Calculated properties

Crystal; System; Method; R(Al-C) in the transition-state geometry, bond broken [Å]; Lower bound on the imaginary mode frequency at the first-order saddle point [cm^-1]
adsorbate-free Cu(111); "reaction AlMe2* → AlMe* + Me* (further dissociation; following AlMe3 → AlMe2* + Me*; the grafted Al is bonded to three Cu of the surface), surface supercell of 0.88 nm²"; r²SCAN+rVV10; 2.73; 135